alpha-Zn$_3$P$_2$ [P4$_2$/nmc, No. 137], ε$_{biax}$ = -3% in the (001) plane by HSE06 hybrid DFT => theoretical band gap 1.01 eV; vs measured: unstrained Zn3P2 (P42/nmc): band gap 1.5 eV (300 K, direct)
B2 PdAl [Pm$\bar{3}$m, No. 221], lattice parameters set to PdGa values by MS2 => theoretical band gap 0.00 eV
Si$_2$GeC$_3$ [Cm, No. 8], ε$_{biax}$ = -0.8% in the (100) plane by GFN1-xTB (tight binding) => hole mass (harmonic mean over directions) 0.997 m_e
AgAlSiO$_4$ [I$\bar{4}$, No. 82] by r2SCAN meta-GGA => volume 13.6 Å³/atom
SnGeS3, sheet, +1% biaxial strain in its plane by r2SCAN meta-GGA => energy relative to the unstrained cell 0.542 meV/atom, mean in-plane stress, positive in tension 0.328 N/m
Sr$_3$Cd$_4$Si$_2$ [C2/m, No. 12] by PET-MAD-S 1.6 (machine-learned potential) => bulk modulus 40 GPa
Cd$_5$S$_2$SeTe$_2$ [Cm, No. 8] by Stillinger-Weber (force field) (remark: without LO-TO splitting) => top optical phonon 356 cm-1
Li3ErBi2 [P-3m1] by PBEsol+SOC => density of states within about 0.2 eV of the Fermi level 1.363 states/eV per atom, largest spin moment on one atom 2.325 μB, largest orbital moment on one atom, in size 3.166 μB
Zn$_4$STe$_3$ [P3m1, No. 156] by PET-OMat-S (machine-learned potential) (remark: without LO-TO splitting) => top optical phonon 284 cm-1
Zr2Nb3Te4 [Cm] by r2SCAN meta-GGA => density of states within about 0.2 eV of the Fermi level 0.426 states/eV per atom
Ag$_2$CuSiSTe$_3$ [Cm, No. 8] by DFT (PBEsol) => volume 25.4 Å³/atom
Fe$_4$PdPtB$_4$ [P4/m, No. 83], spins antiparallel between neighbouring (001) planes by HISS => density of states within about 0.4 eV of the Fermi level 0.290 states/eV per atom, largest spin moment on one atom 3.069 μB
SrCaMg$_4$O$_6$ [C2/m, No. 12], ε$_{biax}$ = +1.5% in the (001) plane by TASK => theoretical band gap 5.33 eV
Al$_5$Ga$_3$N$_8$ [C222, No. 21], +0.75% axial strain in the [100] direction by TASK (remark: doubtful) => hole mass (harmonic mean over directions) 0.752 m_e
TiTaO$_4$ [I$\bar{4}$m2, No. 119], ε$_{biax}$ = +1.6% in the (001) plane by r2SCAN meta-GGA => density of states within about 0.2 eV of the Fermi level 0.339 states/eV per atom, spin polarisation near the Fermi level 78.91 %, largest spin moment on one atom 0.675 μB, energy relative to the unstrained cell 6.046 meV/atom, mean in-plane stress, positive in tension 5.061 GPa
U$_3$O$_8$ [P$\bar{3}$1m, No. 162] by DFT (PBEsol) => largest spin moment on one atom 0.762 μB, energy relative to the Cmmm structure 200.2 meV/atom
In5Ga3Te4Se4 [P3m1] by r²SCAN+D3(BJ) => hole mass (harmonic mean over directions) 0.183 m_e
PrSCl [P4/nmm, No. 129], [110]–[001] shear strain: +1.2% by r2SCAN meta-GGA => theoretical band gap 0.63 eV
cristobalite-type GeO$_2$ [P4$_1$2$_1$2, No. 92], ε$_{biax}$ = +2.4% in the (100) plane by AK13 => theoretical smallest direct gap 5.056 eV; vs measured: unstrained GeO2 (rutile, P42/mnm): band gap 4.6 eV
BaCdBiF [P4/nmm, No. 129] by vdW-DF-C09 => energy of formation -1.89 eV/atom
C$_4$H$_4$O$_2$ [P2$_1$, No. 4], ε$_{biax}$ = +3% in the (001) plane by GW (G0W0 from PBEsol) => theoretical smallest direct gap 6.897 eV
Ga$_2$Al$_2$N$_3$P [Cm, No. 8] by optB88-vdW => density of states within about 0.2 eV of the Fermi level 0.029 states/eV per atom
PdNi2In [I-4m2] by HSE06 hybrid DFT => density of states within about 0.2 eV of the Fermi level 0.474 states/eV per atom, mean Fermi velocity 5.294 10⁵ m/s
SiH3F2NOS [P-1], at 0.5 GPa by rev-vdW-DF2 (remark: doubtful) => hole mass (harmonic mean over directions) 3.534 m_e